[DD-PBE0 on HSE06 geometries] 4H-SiC (P63mc), C on Si's site next to Mg on Si's site, 4H polytype, charge +1, spin 3/2, on the hexagonal site of Si and the quasi-cubic site of Si, about Cs symmetry, nucleus: Si with 4 C at 1.85 to 1.88 Å, 1.85 Å from the atom with the most spin, mean of 2 alike (remark: the isotropic part lacks core polarization): isotropic ²⁹Si hyperfine parameter A_iso = 15.5 MHz, b(²⁹Si) (A∥ = a + 2b) = -0.65 MHz